DFT-r2SCAN run on Ir2AgRu4 (Imm2), at 6 GPa finished: distance from Ag to its farthest first-shell neighbor = 2.815 angstrom, ΔV/V = -2.056 %